* (111)-oriented orthorhombic Rb2C2O4 surface (Pbam, No. 55), top layer O, then Rb, from the bulk band edges: r²SCAN VBM depth below vacuum 5.27 eV